Simulation summary

When a Co-for-Cu substitution in rhombohedral perovskite CuLaO3 (1/8 substitution) is calculated with hybrid DFT (HSE06), the average DOS within approximately ±0.4 eV of the Fermi level is 0.000 states/eV per atom, the total magnetization of the cell is 2 μB and the maximum atom-resolved spin moment is 1.002 μB.

When PdTi2Ge2 (space group P4/mbm, No. 127) is calculated with DFT (r2SCAN), the average DOS within approximately ±0.4 eV of the Fermi level is 0.634 states/eV per atom, the Voigt–Reuss–Hill shear modulus is 79.60 GPa, the E_VRH is 203.0 GPa, the elastic stiffness c11 is 250.8 GPa, the elastic stiffness c12 is 107.4 GPa and the elastic stiffness c13 is 111.3 GPa.

When SnAuSb (space group F-43m, No. 216) is calculated with HISS (remark: doubtful), the average DOS within approximately ±0.4 eV of the Fermi level is 0.398 states/eV per atom.

When a Co-for-Ni substitution (site 4 of 5) in Ni7PtGe8 (space group Cm, No. 8) (1/14 substitution) is calculated with r2SCAN+rVV10, the average DOS within approximately ±0.4 eV of the Fermi level is 0.299 states/eV per atom.

When a Bi-for-Ni substitution in beta-AlNi (1/16 substitution) is calculated with TPSS, the average DOS within approximately ±0.4 eV of the Fermi level is 0.376 states/eV per atom.

When WNb5C3N3 (space group P3m1, No. 156) is calculated with mBEEF, the average DOS within approximately ±0.4 eV of the Fermi level is 0.365 states/eV per atom.

When a Ga-for-Si substitution (site 2 of 2) in Ti5Si4 (space group P41212, No. 92) (1/16 substitution) is calculated with N12, the average DOS within approximately ±0.4 eV of the Fermi level is 0.698 states/eV per atom.

We ran DFT (LDA) on Zr6Hf2ON (space group Fm-3m, No. 225) and found that its average DOS within approximately ±0.4 eV of the Fermi level is 0.845 states/eV per atom.